compound & case & method & remark & result \\
\hline
amorphous In-Ga-Zn oxide (In:Ga:Zn = 2:1:2) & interstitial H (charge 0; as H on metal; nearest metals Zn at 1.7 Å, Zn at 2.0 Å, In at 3.1 Å, Ga at 3.1 Å and Zn at 3.3 Å) & r2SCAN & not checked against measurements; a learned potential made the glass; the structure isn't a minimum in HSE06; this form is never the stable one in HSE06 & square root of the second central moment of the full EPR spectrum due to In, Ga and H hyperfine interactions 15.4 mT; standard deviation σ of the entire In, Ga and H hyperfine pattern in ESR after removing the nucleus with the largest contribution 7.9 mT; spin PR (fraction of the ~160-atom supercell) 0.041 \\
InGaZnO4 quenched into the amorphous state at 3 K ps⁻¹ & O vacancy (charge +1; the missing O was bonded to 1 In, 1 Ga and 2 Zn; nearest metals In at 1.7 Å, Ga at 2.0 Å, Zn at 2.3 Å, Zn at 2.6 Å and Ga at 3.5 Å) & r2SCAN & not checked against measurements; a learned potential made the glass; this form is never the stable one in HSE06 & square root of the second central moment of the full EPR spectrum due to In, Ga and H hyperfine interactions 646.5 mT; standard deviation σ of the entire In, Ga and H hyperfine pattern in ESR after removing the nucleus with the largest contribution 7.1 mT; spin PR (fraction of the ~170-atom supercell) 0.027 \\
amorphous ternary oxide containing indium and zinc in a mole ratio of 1 to 2 & O vacancy (charge +1; the missing O was bonded to 2 In and 1 Zn; nearest metals Zn at 1.7 Å, In at 1.8 Å, In at 2.3 Å, In at 3.3 Å and Zn at 3.6 Å) & r2SCAN & not checked against measurements; a learned potential made the glass; this form is never the stable one in HSE06 & square root of the second central moment of the full EPR spectrum due to In, Ga and H hyperfine interactions 210.5 mT; standard deviation σ of the entire In, Ga and H hyperfine pattern in ESR after removing the nucleus with the largest contribution 7.0 mT; spin PR (fraction of the ~160-atom supercell) 0.070 \\
amorphous Ga-Zn oxide (Ga:Zn = 1:2) & O vacancy (charge +1; the missing O was bonded to 2 Ga and 2 Zn; nearest metals Zn at 1.7 Å, Ga at 1.8 Å, Ga at 2.2 Å, Zn at 2.9 Å and Ga at 3.6 Å) & LAK on r²SCAN geometries & not checked against measurements; a learned potential made the glass; this form is never the stable one in HSE06 & square root of the second central moment of the full EPR spectrum due to In, Ga and H hyperfine interactions 44.3 mT; standard deviation σ of the entire In, Ga and H hyperfine pattern in ESR after removing the nucleus with the largest contribution 1.6 mT; spin PR (fraction of the ~160-atom supercell) 0.057 \\
In-Ga-Zn oxide (amorphous, 1:3:6 metal atomic ratio) & O vacancy holding one H (charge 0; as H on metal; the missing O was bonded to 2 In, 1 Ga and 1 Zn; nearest metals In at 1.9 Å, Zn at 2.0 Å, Ga at 2.6 Å, In at 2.6 Å and Zn at 3.0 Å) & r2SCAN & not checked against measurements; a learned potential made the glass; this form is never the stable one in HSE06 & square root of the second central moment of the full EPR spectrum due to In, Ga and H hyperfine interactions 104.7 mT; standard deviation σ of the entire In, Ga and H hyperfine pattern in ESR after removing the nucleus with the largest contribution 15.9 mT; spin PR (fraction of the ~150-atom supercell) 0.037 \\
amorphous ternary oxide containing indium and gallium in a mole ratio of 1 to 2 & O vacancy holding one H (charge 0; as H on metal; the missing O was bonded to 1 In and 2 Ga; nearest metals Ga at 1.6 Å, Ga at 1.7 Å, In at 2.9 Å, Ga at 3.1 Å and Ga at 3.2 Å) & r2SCAN & not checked against measurements; a learned potential made the glass; this form is never the stable one in HSE06 & square root of the second central moment of the full EPR spectrum due to In, Ga and H hyperfine interactions 145.1 mT; standard deviation σ of the entire In, Ga and H hyperfine pattern in ESR after removing the nucleus with the largest contribution 64.0 mT; spin PR (fraction of the ~180-atom supercell) 0.042 \\
amorphous ternary oxide containing gallium and zinc in a mole ratio of 5 to 1 & O vacancy holding one H (charge 0; as H on metal; the missing O was bonded to 2 Ga and 1 Zn; nearest metals Ga at 1.7 Å, Ga at 1.8 Å, Zn at 2.4 Å, Ga at 2.9 Å and Ga at 3.1 Å) & HSE06 on r²SCAN geometries & not checked against measurements; a learned potential made the glass; this form is never the stable one in HSE06 & square root of the second central moment of the full EPR spectrum due to In, Ga and H hyperfine interactions 50.3 mT; standard deviation σ of the entire In, Ga and H hyperfine pattern in ESR after removing the nucleus with the largest contribution 21.5 mT; spin PR (fraction of the ~170-atom supercell) 0.040 \\
amorphous In-Ga-Zn oxide (In:Ga:Zn = 1:4:1) & O vacancy (charge +1; the missing O was bonded to 3 Ga; nearest metals Ga at 1.6 Å, Ga at 1.8 Å, Ga at 2.4 Å, Ga at 3.6 Å and Ga at 3.7 Å) & r2SCAN & not checked against measurements; a learned potential made the glass; this form is never the stable one in HSE06 & square root of the second central moment of the full EPR spectrum due to In, Ga and H hyperfine interactions 62.7 mT; standard deviation σ of the entire In, Ga and H hyperfine pattern in ESR after removing the nucleus with the largest contribution 32.4 mT; spin PR (fraction of the ~170-atom supercell) 0.041 \\
In-Ga-Zn oxide (amorphous, 5:1:6 metal atomic ratio) & interstitial H (charge 0; as H on metal; nearest metals Zn at 1.8 Å, Zn at 1.8 Å, In at 2.1 Å, Zn at 2.9 Å and In at 3.5 Å) & LAK on r²SCAN geometries & not checked against measurements; a learned potential made the glass; the structure isn't a minimum in HSE06; this form is never the stable one in HSE06 & square root of the second central moment of the full EPR spectrum due to In, Ga and H hyperfine interactions 16.3 mT; standard deviation σ of the entire In, Ga and H hyperfine pattern in ESR after removing the nucleus with the largest contribution 12.4 mT; spin PR (fraction of the ~160-atom supercell) 0.065 \\
amorphous In-Zn oxide (In:Zn = 2:1) & O vacancy holding two H (charge +1; as two H on metals; the missing O was bonded to 3 In and 1 Zn; nearest metals In at 2.2 Å, In at 2.2 Å, In at 2.5 Å, Zn at 2.6 Å and In at 3.3 Å) & HSE06 on r²SCAN geometries & not checked against measurements; a learned potential made the glass; the structure isn't a minimum in HSE06; this form is never the stable one in HSE06 & square root of the second central moment of the full EPR spectrum due to In, Ga and H hyperfine interactions 24.1 mT; standard deviation σ of the entire In, Ga and H hyperfine pattern in ESR after removing the nucleus with the largest contribution 17.9 mT; spin PR (fraction of the ~170-atom supercell) 0.036 \\
amorphous Ga-Zn oxide (Ga:Zn = 1:1) & O vacancy holding two H (charge +1; as two H on metals; the missing O was bonded to 2 Ga and 1 Zn; nearest metals Ga at 2.0 Å, Zn at 2.0 Å, Ga at 2.4 Å, Zn at 3.1 Å and Ga at 3.2 Å) & HSE06 on r²SCAN geometries & not checked against measurements; a learned potential made the glass; the structure isn't a minimum in HSE06; this form is never the stable one in HSE06 & square root of the second central moment of the full EPR spectrum due to In, Ga and H hyperfine interactions 14.2 mT; standard deviation σ of the entire In, Ga and H hyperfine pattern in ESR after removing the nucleus with the largest contribution 8.9 mT; spin PR (fraction of the ~160-atom supercell) 0.045 \\
In-Ga-Zn oxide (amorphous, 1:1:2 metal atomic ratio) & O vacancy (charge +1; the missing O was bonded to 1 In and 2 Zn; nearest metals Zn at 1.9 Å, In at 2.0 Å, Zn at 2.4 Å, Zn at 2.8 Å and In at 3.4 Å) & r2SCAN & not checked against measurements; a learned potential made the glass; this form is never the stable one in HSE06 & square root of the second central moment of the full EPR spectrum due to In, Ga and H hyperfine interactions 271.5 mT; standard deviation σ of the entire In, Ga and H hyperfine pattern in ESR after removing the nucleus with the largest contribution 19.0 mT; spin PR (fraction of the ~160-atom supercell) 0.063 \\
amorphous Ga2O3 & O vacancy (charge +1; the missing O was bonded to 3 Ga; nearest metals Ga at 1.8 Å, Ga at 1.8 Å, Ga at 2.8 Å, Ga at 3.1 Å and Ga at 3.6 Å) & r2SCAN & not checked against measurements; a learned potential made the glass; this form is never the stable one in HSE06 & square root of the second central moment of the full EPR spectrum due to In, Ga and H hyperfine interactions 81.7 mT; standard deviation σ of the entire In, Ga and H hyperfine pattern in ESR after removing the nucleus with the largest contribution 34.6 mT; spin PR (fraction of the ~180-atom supercell) 0.037 \\
amorphous In-Ga-Zn oxide (In:Ga:Zn = 3:1:2) & O vacancy (charge +1; the missing O was bonded to 2 In and 1 Ga; nearest metals In at 1.9 Å, In at 2.1 Å, Ga at 2.3 Å, In at 3.3 Å and In at 3.7 Å) & r2SCAN & not checked against measurements; a learned potential made the glass; it may ionize in a larger cell; this form is never the stable one in HSE06 & square root of the second central moment of the full EPR spectrum due to In, Ga and H hyperfine interactions 192.5 mT; standard deviation σ of the entire In, Ga and H hyperfine pattern in ESR after removing the nucleus with the largest contribution 101.3 mT; spin PR (fraction of the ~170-atom supercell) 0.068 \\
In-Ga-Zn oxide (amorphous, 1:3:2 metal atomic ratio) & O vacancy (charge +1; the missing O was bonded to 2 Ga and 1 Zn; nearest metals Zn at 2.0 Å, Ga at 2.3 Å, Ga at 2.4 Å, Ga at 3.0 Å and In at 3.4 Å) & r2SCAN & not checked against measurements; a learned potential made the glass; this form is never the stable one in HSE06 & square root of the second central moment of the full EPR spectrum due to In, Ga and H hyperfine interactions 257.4 mT; standard deviation σ of the entire In, Ga and H hyperfine pattern in ESR after removing the nucleus with the largest contribution 31.7 mT; spin PR (fraction of the ~170-atom supercell) 0.052 \\